Simulation summary

Ta2GaC MAX phase, indium at the gallium position, substitution level 1/8 by r²SCAN → lattice constant a 3.109 angstrom, c 13.70 angstrom, ⟨d⟩ from the doped site to its 12 NNs 2.996 angstrom, ΔV_atom/V_atom 1.224 %
β-Y2NCl3 (C2/m) by r²SCAN → lattice constant a 15.78 angstrom, b 3.826 angstrom, c 10.53 angstrom
monoclinic PdCuTe4 (P2/m) by r²SCAN → lattice constant a 5.302 angstrom, b 3.999 angstrom, c 7.147 angstrom
triclinic TeSe3O (P1), bismuth at the selenium position (site 4 of 6), substitution level 1/18 by r²SCAN → lattice constant a 4.401 angstrom, b 6.280 angstrom, c 10.22 angstrom, ⟨d⟩ from the doped site to its 2 NNs 2.995 angstrom, ΔV_atom/V_atom -2.548 %
rhombohedral RuPdSi4 (R-3m), aluminum at the silicon position (4-fold site), Al doping level: 6.25% by r²SCAN → lattice constant a 4.053 angstrom, c 19.49 angstrom, ⟨d⟩ from the doped site to its 4 NNs 2.508 angstrom, ΔV_atom/V_atom 0.303 %
tetragonal Cu2CrSe4 (P-42m) by r2SCAN+rVV10 → lattice constant a 5.376 angstrom, c 5.406 angstrom, ρ 5.261 g cm⁻³, average nearest-neighbor distance 2.291 angstrom, average interlayer spacing 5.406 angstrom
Mg3IrAu2 (P4/mmm) by r²SCAN → lattice constant a 3.135 angstrom, c 10.09 angstrom, ρ 11.04 g cm⁻³, average nearest-neighbor distance 2.756 angstrom, min. internuclear distance 2.674 angstrom
tetragonal Hf2MnRh (P4/mmm) by r²SCAN → lattice constant a 3.190 angstrom, c 6.392 angstrom
Mn2SCl2 (C2/m), Cr substituting for Mn, 1 in 12 by r2SCAN+rVV10 → lattice constant a 6.282 angstrom, b 3.661 angstrom, c 8.795 angstrom, ⟨d⟩ from the doped site to its 6 NNs 2.532 angstrom, ΔV_atom/V_atom -0.169 %
orthorhombic SrSc2O4 (Cmcm), bismuth at the scandium position, substitution level 1/12 by HSE06 → lattice constant a 3.211 angstrom, b 10.51 angstrom, c 10.67 angstrom, ⟨d⟩ from the doped site to its 6 NNs 2.333 angstrom, ΔV_atom/V_atom 2.616 %
monoclinic Sr3Pt4Zn4 (C2/m) by r²SCAN → lattice constant a 6.082 angstrom, b 25.94 angstrom, c 4.304 angstrom
tetragonal SrCoGa5 (P4/mmm), hafnium at the strontium position, substitution level 1/4 by r²SCAN → lattice constant a 4.233 angstrom, c 6.879 angstrom, ⟨d⟩ from the doped site to its 12 NNs 2.928 angstrom, ΔV_atom/V_atom -4.516 %